Formula	Case	Functional	Remark	net Ru growth per cycle at 300 °C [atoms/nm²]	net Ru growth per cycle at 400 °C [atoms/nm²]
Ru growth on Ru(10-11) by thermal ALD, half-cycle A: Ru(chd)(CO)3, half-cycle B: O2	doses: 10 Pa for 2 s then 100 Pa for 10 s, with 5 s purges, chd: 1,3-cyclohexadiene	a mean-field microkinetic model on optB88-vdW//rev-vdW-DF2 (worse than guessing on published processes)	this model missed its lab check; the precursor already loosens a ligand as it lands; the model has no sink for the precursor's carbon, so any that stays limits growth; saturation is unsure, as dense layers rebuild the surface; unlimited, CVD-like growth from an endless supply of gas, with solid C favoured	110000	110000